| Crystal | Case | Method | Remark | Result |
|---|---|---|---|---|
| rutile TiO2 with 2 In for Ti and 1 O vacancy in 24 formula units | lowest arrangement found, stress-free, space group P1 | r2SCAN+rVV10 | not checked against measurements; the rutile cell can't hold a distortion that may lower it | relative contribution of O orbitals to the VB edge 0.98; normalized projection of the CBM onto Ti atoms 0.92; normalized projection of the CBM onto O atoms 0.06 |
| (In, H) co-doped rutile TiO₂ (2 Ti-site In and 2 interstitial H in 8 f.u.) | lowest arrangement found, stress-free, space group Pm | r2SCAN+rVV10 | not checked against measurements; another form of the cell is lower in this method | relative contribution of O orbitals to the VB edge 0.98; normalized projection of the CBM onto Ti atoms 0.79; normalized projection of the CBM onto In atoms 0.13; normalized projection of the CBM onto O atoms 0.08 |
| TiO₂ in the anatase structure with 1 Ti vacancy accompanying 4 Ti-site P per 12 formula units | lowest arrangement found, stress-free, space group P1 | r2SCAN+rVV10 | not checked against measurements; the anatase cell is partly reconstructed | relative contribution of O orbitals to the VB edge 0.97; normalized projection of the CBM onto Ti atoms 0.92; normalized projection of the CBM onto O atoms 0.08 |
| perovskite SrZrO3 with 1 In for Zr and 1 Ta for Zr in 8 formula units | lowest arrangement found, stress-free, space group P-1 | r2SCAN+rVV10 | not checked against measurements | relative contribution of O orbitals to the VB edge 0.86; relative contribution of In orbitals to the VB edge 0.10; normalized projection of the CBM onto Zr atoms 0.48; normalized projection of the CBM onto Ta atoms 0.40; normalized projection of the CBM onto O atoms 0.08 |